Computed values

crystal & system & method & remark & electronic reaction energy [eV] & reaction free energy with each gas at 1 bar (200 °C) [eV] & reaction free energy with each gas at 1 bar (300 °C) [eV] & reaction free energy with each gas at 1 bar (400 °C) [eV] \\
\hline
the reaction Mo(PhMe)2(g) + 20/3 (CH3)2NNH2(g) → Mo(s) + 20/3 CH3NCH2(g) + 20/3 HCN(g) + 22/3 CH4(g) & - & RPBE//rev-vdW-DF2 & this method missed its lab check, putting depositions too far uphill & 0.17 & -11.47 & -13.57 & -15.67 \\
the reaction Ni(CH2CHCH2)Cp(g) + 16 N2O(g) → Ni(s) + 8 CO2(g) + 5 H2(g) + 16 N2(g) & - & optB88-vdW//rev-vdW-DF2 & this method missed its lab check, putting depositions too far uphill & -38.78 & -48.18 & -49.83 & -51.51 \\
reaction 1/2 [Cu(iPr-amd)]2(g) + 2 Al(CH3)3(g) → CuAl(s) + Al(iPr-amd)(CH3)2(g) + 4 CH3(g) & iPr-amd: N,N'-diisopropylacetamidinate & r2SCAN+rVV10//rev-vdW-DF2 & this method missed its lab check, putting depositions too far uphill & 3.77 & 1.90 & 1.57 & 1.25 \\
reaction Ru(chd)(CO)3(g) + 3 H2O(g) → Ru(s) + C6H6(g) + 3 CO2(g) + 4 H2(g) & chd: 1,3-cyclohexadiene & optB88-vdW//rev-vdW-DF2 & this method missed its lab check, putting depositions too far uphill & 0.20 & -2.61 & -3.04 & -3.48 \\
reaction WF$_{6}$(g) + 3/2 CH$_{3}$OH(g) → W(s) + 3/2 CO(g) + 6 HF(g), per W atom deposited & - & RPBE//rev-vdW-DF2 & this method missed its lab check, putting depositions too far uphill & 4.63 & 0.98 & 0.29 & -0.41 \\
reaction Co(Me-amd)2(g) + 5/7 Si2H6(g) → Co(s) + 10/7 [CH3][N]1[SiH]2[N]([CH3])[C]12[CH3](g) + 8/7 CH2NH(g) + 8/7 CH4(g) & Me-amd: N,N'-dimethylacetamidinate & RPBE//rev-vdW-DF2 & this method missed its lab check, putting depositions too far uphill & -0.53 & -1.85 & -2.13 & -2.40 \\
reaction Cu(hfac)(cod)(g) + 1/2 H2(g) → Cu(s) + Hhfac(g) + cod(g) & Hhfac: hexafluoroacetylacetone (enol), cod: 1,5-cyclooctadiene, hfac: hexafluoroacetylacetonate & optB88-vdW//rev-vdW-DF2 & this method missed its lab check, putting depositions too far uphill & 0.11 & -0.37 & -0.48 & -0.58 \\